Computed values

compound; system; theory; remark; minimum Mn-Si distance from the solute [Å]; minimum Mn-Mo distance from the solute [Å]; minimum Mn-Ti distance from the solute [Å]; QTAIM charge of the Mn solute [e]; m_Hirshfeld of the Mn solute [Bohr magnetons]; Voronoi volume of the Mn solute [Å3]
Mn substituting for Si at the coincidence interface of tetragonal MoSi2(110) with Ti-terminated TiN(111); most stable site, one solute atom per 0.71 nm², matched at 4:9 surface cells, rotated by 0.1°, TiN strained by 0.9% and 0.6%; r2SCAN meta-GGA; an idealized interface, with no sites tried inside the TiN; 2.54; 2.65; 2.71; 0.18; 3.43; 14.4